crystal	space group	system	functional	remark	result
TiSiO4	P321	Ga substituting for Si, 1 in 6	GGA-PBEsol	-	lattice constant a 5.398 Å; lattice constant c 9.293 Å; mean distance from the doped site to its 4 nearest neighbours 1.813 Å; change in volume per atom 4.184 %
ilmenite NbLiO₃	-	sodium-for-lithium substitution (Na_Li), 1 in 8	LDA	doubtful: it includes the strain energy of another functional's geometry	substitution energy 0.5 eV